{"formula": "double perovskite strontium aluminum niobate", "case": "-1.5% biaxial strain in the (001) plane", "xc": "hybrid DFT (HSE06)", "calculated energy band gap [eV]": 4.56}
{"formula": "Ir3NiSi2", "sg": "Fmmm, #69", "xc": "DFT (r2SCAN)", "ΔEf [eV atom⁻¹]": -0.53}
{"formula": "Y4Au3Zn", "sg": "P4/mmm, #123", "xc": "DFT (PBEsol)", "volume per atom [A^3/atom]": 22.2}
{"formula": "Lu2ScO2", "sg": "I4/mmm, #139", "xc": "DFT (PBEsol)", "remark": "without LO-TO splitting", "highest Γ-point phonon frequency [cm^-1]": 577}
{"formula": "Na2LiWO3H3", "sg": "R3, #146", "xc": "hybrid DFT (HSE06)", "electron effective mass [m_0]": 2.63}
{"formula": "SrSnV2O8", "sg": "P-3m1, #164", "xc": "HSE06+BSE", "binding energy E_bind of the lowest momentum-direct exciton [eV]": 2.077, "photon energy of the first optically allowed exciton resonance [eV]": 3.439, "real part of the complex refractive index at 589 nm with excitonic effects": 1.929}
{"formula": "ordered Hf0.25Ti0.75O2", "sg": "P2, #3", "xc": "DFT (LDA)", "calculated minimum direct band gap [eV]": 2.688}
{"formula": "La4CoNi3O10", "sg": "P-1, #2", "xc": "PET-OMat-S (machine-learned potential)", "volume per atom [A^3/atom]": 13.1}
{"formula": "CuAsTe", "sg": "Pbcn, #60", "xc": "DFT (PBEsol)", "mean density of states in a window of roughly ±0.4 eV centred on EF [states/eV per atom]": 0.218}
{"formula": "VCr5Sn2", "sg": "P-4m2, #115", "xc": "DFT (r2SCAN)", "crystallographic density Dx [g/cc]": 8.337, "mean nearest-neighbor separation [Å]": 2.426, "lattice parameter a [Å]": 4.787, "c [Å]": 4.765, "average first-shell bond length around the Cr site [Å]": 2.761}
{"formula": "Hf2TaVS8", "sg": "P3m1, #156", "xc": "DFT (r2SCAN)", "mean density of states in a window of roughly ±0.4 eV centred on EF [states/eV per atom]": 0.332, "spin polarisation in the vicinity of the Fermi level [%]": 52.30, "maximum atom-resolved spin moment [Bohr magnetons]": 1.299}
{"formula": "FePSe", "sg": "P21/c", "xc": "hybrid DFT (HSE06)", "calculated minimum direct band gap [eV]": 1.383, "hole conductivity effective mass (directional harmonic mean) [m_0]": 1.255}
{"formula": "RbTlSc2S4", "sg": "P-6m2, #187", "xc": "DFT (r2SCAN)", "volume per atom [A^3/atom]": 23.8}
{"formula": "Rb2AuRhF6", "sg": "Fm-3m", "xc": "hybrid DFT (HSE06)", "crystallographic density Dx [g/cc]": 5.615, "mean nearest-neighbor separation [Å]": 2.261, "lattice parameter a [Å]": 8.844, "average nearest-neighbor distance at the 6-coordinate Au site [Å]": 2.437}
{"formula": "Zr3Bi2Sb", "sg": "Cmcm, #63", "case": "-3% uniaxial strain along [010]", "xc": "PET-MAD-S 1.6 (machine-learned potential)", "total energy per atom referenced to zero strain [meV per atom]": 9.106, "σ_uniaxial (tensile > 0) [GPa]": -4.178}
{"formula": "U2W", "sg": "I4/mmm, #139", "xc": "PBEsol+D3(BJ)-ATM+SOC", "ΔEf [eV atom⁻¹]": 0.23}